{"formula": "LuSnSbTe₄", "sg": "R3m", "xc": "r2SCAN+rVV10", "atomic volume [Å3/atom]": 32.3}
{"formula": "HfNb₂Ti₃N₆", "sg": "P312", "xc": "r2SCAN-L", "atomic volume [Å3/atom]": 10.6}
{"formula": "VSi", "sg": "P2₁3", "xc": "MACE-MPA-0 (machine-learned potential)", "atomic volume [Å3/atom]": 13.3}
{"formula": "BaMgS2O8", "sg": "R-3", "case": "-1.2% biaxial strain in the (10-10) plane", "xc": "r²SCAN", "atomic volume [Å3/atom]": 12.5}
{"formula": "GaAl₆BN₈", "sg": "P-4m2", "case": "+2% isotropic strain within the (001) plane", "xc": "PET-OMat-S (machine-learned potential)", "atomic volume [Å3/atom]": 10.3}
{"formula": "Y₂Zr₂Ag", "sg": "I4/mmm", "xc": "HSE03", "atomic volume [Å3/atom]": 25.3}
{"formula": "YInGe₂O₇", "sg": "C2", "xc": "GGA-PBEsol", "atomic volume [Å3/atom]": 13.4}
{"formula": "BaCu₂Ga₂", "sg": "I4/mmm", "xc": "r²SCAN", "atomic volume [Å3/atom]": 21.1}
{"formula": "HfGe", "sg": "Pnma", "xc": "HISS", "atomic volume [Å3/atom]": 18.0}
{"formula": "In3GaSbPAs2", "sg": "Cm", "xc": "LDA", "atomic volume [Å3/atom]": 26.9}
{"formula": "GaIn₄As₃Bi₂", "sg": "R3m", "xc": "vdW-DF2", "atomic volume [Å3/atom]": 35.7}
{"formula": "Pd₂Tl₃", "sg": "P-3m1", "xc": "PET-OMat-S (machine-learned potential)", "atomic volume [Å3/atom]": 23.1}
{"formula": "Mg₂TeSe", "sg": "P4/mmm", "xc": "r2SCAN-L", "atomic volume [Å3/atom]": 23.2}
{"formula": "CdSn₂ZnO₄", "sg": "Pm", "xc": "MACE-MPA-0 (machine-learned potential)", "atomic volume [Å3/atom]": 16.0}
{"formula": "K₂SiAs₂", "sg": "Ibam", "xc": "r2SCAN50", "atomic volume [Å3/atom]": 29.1}
{"formula": "ZrHf₂C₂", "sg": "Immm", "xc": "r²SCAN", "atomic volume [Å3/atom]": 15.2}